DFT results

At the r2SCAN+U level, melilite-type MnSr₂Si₂O₇ shows a single-axis rms displacement u_rms (Sr, 298 K) of 0.094 angstrom, a single-axis rms displacement u_rms (Mn, 298 K) of 0.088 angstrom, a single-axis rms displacement u_rms (Si, 298 K) of 0.077 angstrom and a single-axis rms displacement u_rms (O, 298 K) of 0.104 angstrom.
According to r2SCAN+rVV10, monoclinic AlAuTe (C2/m) has a single-axis rms displacement u_rms (Au, 298 K) of 0.115 angstrom, a single-axis rms displacement u_rms (Al, 298 K) of 0.115 angstrom and a single-axis rms displacement u_rms (Te, 298 K) of 0.113 angstrom.
According to r2SCAN+rVV10, monoclinic VMn₂S₆ (C2/m) has a single-axis rms displacement u_rms (Mn, 298 K) of 0.087 angstrom, a single-axis rms displacement u_rms (V, 298 K) of 0.117 angstrom and a single-axis rms displacement u_rms (S, 298 K) of 0.092 angstrom.
At the r2SCAN+rVV10 level, orthorhombic antiperovskite Ba₃GeO shows a single-axis rms displacement u_rms (Ba, 298 K) of 0.126 angstrom, a single-axis rms displacement u_rms (Ge, 298 K) of 0.127 angstrom and a single-axis rms displacement u_rms (O, 298 K) of 0.114 angstrom.
At the r²SCAN level, Ca4GeP4 (P42/nmc) shows a single-axis rms displacement u_rms (Ca, 298 K) of 0.102 angstrom, a single-axis rms displacement u_rms (Ge, 298 K) of 0.085 angstrom and a single-axis rms displacement u_rms (P, 298 K) of 0.095 angstrom.
At the r²SCAN level, κ-Mo₄Zr₉O₃ shows a single-axis rms displacement u_rms (Zr, 298 K) of 0.067 angstrom, a single-axis rms displacement u_rms (Mo, 298 K) of 0.062 angstrom and a single-axis rms displacement u_rms (O, 298 K) of 0.072 angstrom.
According to r²SCAN, MgO (R-3m) has a single-axis rms displacement u_rms (Mg, 298 K) of 0.064 angstrom and a single-axis rms displacement u_rms (O, 298 K) of 0.065 angstrom.
At the r²SCAN level, CaIn2F8 (C2/m) shows a single-axis rms displacement u_rms (Ca, 298 K) of 0.100 angstrom, a single-axis rms displacement u_rms (In, 298 K) of 0.089 angstrom and a single-axis rms displacement u_rms (F, 298 K) of 0.134 angstrom.